Computed values

Formula & Space group & Theory & Result \\
\hline
thallium cerium actinium sulfide Tl2CeAcS4 & P2/m & r2SCAN+rVV10 & effective electron mass in the b direction 4.7 m₀; effective mass of electrons at an angle of 7° to the normal of the (100) plane 8.0 m₀; electron effective mass m_e* at 7° from c 12 m₀ \\
quaternary Heusler CrFeCoAl & - & DFT-r2SCAN & μ_Cr 2.26 μ_B; μ_Fe -1.71 μ_B; μ_Co 1.39 μ_B; μ_Al -0.03 μ_B \\
BaNi2Si2 & I4/mmm & DFT-r2SCAN & mean Bader atomic volume of barium 26.2 Å3; mean Bader atomic volume of nickel 15.6 Å3; mean Bader atomic volume of silicon 20.0 Å3 \\
CeScSb & I4/mmm & r2SCAN+rVV10 & unscreened plasma frequency 2.14 eV; RMS Fermi velocity 2.76 ×10⁵ m/s; ρ_0 × λ 31.8 ×10⁻¹⁶ Ω m²; lowest plasma frequency ω_p 1.50 eV; ω_p,max 2.39 eV; ρλ product along the best axis 25.9 ×10⁻¹⁶ Ω m² \\
lanthanum yttrium scandium oxide LaY3Sc4O12 & Pm & DFT-r2SCAN & modulus of elasticity in shear 87.3 GPa; Young's modulus (Y) 225 GPa; Poisson's coefficient ν 0.29; ρ_calc 5.15 g/cm^3; bulk modulus −V(∂P/∂V) 174 GPa; universal anisotropy 0.10 \\
Nb4GeC3 & P63/mmc & DFT-r2SCAN & distance between the nearest niobium and carbon atoms 2.17 Å; distance between the nearest niobium and germanium atoms 2.78 Å \\
thallium calcium iridium oxide Tl2CaIrO6 & P21/c & DFT-r2SCAN & absolute value of the spin moment μ_S at the Ir site (SOC included) 0.48 μ_B; net spin moment μ_S from a spin-orbit calculation 1.02 μB per formula unit \\
HZO (HfZrO4) & P21 & GW (G0W0@r2SCAN) & calculated energy gap 6.09 eV \\
LaY2Al & Amm2 & DFT-r2SCAN & magnetization M 0.07 μB/atom \\
Sr4Sb2O9 & P21/c & r2SCAN shifted to the HSE06 gap & n (E ∥ b, λ = 589 nm) 1.91; n(589 nm) at 45° from c 1.91; refractive index at 589 nm in a direction 20° from the a axis 1.92 \\
barium gadolinium tantalate (Ba2GdTaO6) & C2/m & DFT-r2SCAN & electron DOS mass m_de 0.95 m₀; N_C (300 K) 2.3e+19 cm⁻³; gap to the next-higher conduction band in the same spin channel 0.02 eV; energy separation to the opposite-spin conduction band minimum 0.23 eV; m_h 1.7 m₀; hole density-of-states effective mass 1.9 m₀ \\
copper chromium oxide Cu6CrO8 & Pm-3 & DFT-HSE06 & calculated energy gap 2.44 eV \\
Ca3Fe2Ga2O10 & Pc & r2SCAN+U & distance between the nearest gallium and oxygen atoms 1.81 Å; distance between the nearest iron and oxygen atoms 1.82 Å; distance between the nearest calcium and oxygen atoms 2.21 Å \\
CrO(PO4) & P-1 & r2SCAN+U+rVV10 & heat of formation -2.02 eV/atom \\
wolframite-type InVO4 & P2/c & DFT-HSE06 & calculated smallest direct band-gap energy E_g,dir 3.04 eV; calculated E_g^SOC 3.04 eV \\
Rb2KAu3Bi2 & R-3m & r2SCAN+rVV10 & distance between the nearest gold and bismuth atoms 2.76 Å; smallest rubidium–rubidium separation d_min 3.46 Å; distance between the nearest potassium and bismuth atoms 4.02 Å \\